Computed values

crystal & system & functional & remark & core-level S 2p3/2 binding energy (from the vacuum level of the adsorbate-free surface, calibrated to one measured line) [eV] \\
\hline
beta-Si$_{3}$N$_{4}$ (10-10) (clean surface) & S atom (bonded to 2 H, and to Si of the surface) of intact adsorbed H2S, adsorbate coverage of 0.76 per nm² & PBEsol ΔSCF on r2SCAN+rVV10 geometries & its lab check passed, but had no case like this; less sure, as electrons probably drifted into a level that the hole pulls down & 171.87 \\